DFT results

ZrO₂ (polar orthorhombic, Pca2_1) co-doped with Y on 6.25% and Ti on 3.12% of cation sites, with charge-compensating vacancies on 1.56% of the O sublattice, stress-free, one quasi-random Zr29Y2TiO63 cell, lowest unconstrained path found for polarization reversal in 32 formula units | r²SCAN+rVV10 | V/N_cation at the transition state 34.20 Å3 | theoretical band gap (at the transition state) 3.38 eV
the reaction CH3OH* → CH2OH* + H* on Si-terminated C54-TiSi2(111) | optB88-vdW//rev-vdW-DF2 (remark: the same calculation in rev-vdW-DF2 missed its lab check) | activation energy (E_a) relative to the adsorbed reactant state 1.47 eV | transition-state energy relative to the gas-phase reactant 0.97 eV
a-HfO₂ surface (6.7 OH·nm⁻²) in the final state of MoF₆ → MoF₅* + F* (whose relaxed geometry includes transfer of one O from the surface to Mo), reaction MoOF5* + H2 → MoHF5(OH)*, 1.19 nm² cell | r²SCAN+rVV10 (remark: not checked against measurements; one patch of a glass that a learned potential made; the precursor's own reaction is doubtful) | activation barrier from the adsorbed state 1.98 eV | transition-state level, with the zero of energy at the separated reactants 1.90 eV | reaction energy with the products still adsorbed, referenced to the separated reactants 0.92 eV
B_ad on Al₃Ta(110) (Al termination), 1.4 B atoms/nm², most stable site | rev-vdW-DF2 (remark: this method missed its lab check on pure metals) | ΔE_B = E(B*) + (3/2) E(H₂, gas) − E(*) − E(BH₃, gas) 0.58 eV